W4S5Se3 in Pm, Pm order with 55% unlike pairs; SCAN (remark: doubtful: it includes the strain energy of another functional's geometry); E − E(Pm order, 35% unlike pairs): -7.184 meV per atom